First-principles data

compound	space group	system	theory	remark	result
Sr₃PbO₄	Amm2, orthorhombic	biaxial ε∥ = +3%, (100) plane	DFT (PBEsol)	-	frequency of the lowest Γ-point optical mode (negative values denote imaginary frequencies) -48.54 cm⁻¹; mean high-frequency relative permittivity 5.383; direction-averaged n(0) 2.320
Cs₃TaS₂Se₂	Fmm2, orthorhombic	-	r2SCAN+D3(BJ)	-	electron effective mass 0.99 m_e
chalcopyrite BeSiN₂	I4̄2d, tetragonal	biaxial ε∥ = +2%, (110) plane	r2SCAN meta-GGA	-	frequency of the lowest Γ-point optical mode (negative values denote imaginary frequencies) 450.6 cm⁻¹; average lattice thermal conductivity at 300 K 120.9 W/(m·K); lattice contribution to the thermal conductivity normal to the c axis at 300 K 113.6 W/(m·K); κL,c(300 K) 135.5 W/(m·K); direction-averaged lattice contribution to the thermal conductivity at 300 K with every element isotopically pure 125.3 W/(m·K)
Zr₂CoNi	P2₁/m, monoclinic	-	DFT-LDA	-	density of states within about 0.2 eV of the Fermi energy 0.789 states/eV per atom
ZrHfRu₂	Fm3̄m, cubic	-	AM05	-	E_form -0.7 eV per atom
Zr₂N₂Se	P6₃/mmc, hexagonal	pressurized to 8 GPa	HISS	-	theoretical Eg 1.6 eV
Zr₂NiAs₄	P4̄m2, tetragonal	-	HSE06 hybrid DFT	without LO-TO splitting	highest Γ-point phonon frequency 310 cm⁻¹
Ta₂Mo₂CN	Imm2, orthorhombic	-	HSE12s	-	density of states within about 0.2 eV of the Fermi energy 0.372 states/eV per atom
Mg2Zn3CdSe4Te2	P1	-	DFT-LDA	-	theoretical Eg 1.1 eV
Fe₅Al₄Si	P4/mmm, tetragonal	biaxial ε∥ = -1.5%, (110) plane	optB86b-vdW	-	theoretical Eg 0.0 eV
Sc₂InAlN₄	P3m1, trigonal	-	DFT (PBEsol)	-	Debye characteristic temperature from elastic data 471.7 K
In2SnS	I-42d	-0.75% biaxial strain in the (001) plane	PET-OMat-S (machine-learned potential)	-	frequency of the lowest Γ-point optical mode (negative values denote imaginary frequencies) 33.21 cm⁻¹
Sr₂AsBr	R3̄m, rhombohedral	biaxial ε∥ = +2.4%, (0001) plane	r2SCAN meta-GGA	-	perpendicular strain ε⊥ along the (0001) normal -2.023 %
SnSi₄O₉	C2, monoclinic	-	HISS	-	theoretical Eg 4.9 eV
Sn3O4	P21/c	-	r2SCAN+rVV10	-	a-axis lattice constant 8.145 angstrom; lattice constant b 4.844 angstrom; c 5.751 angstrom; crystallographic density Dx 6.171 g cm⁻³; average distance from each atom to its closest neighbor 2.066 angstrom; angle between the a and c axes of the conventional cell 94.87 °
TiCu₂	Fd3̄m, cubic	-	EAM (force field)	-	compression modulus 127 GPa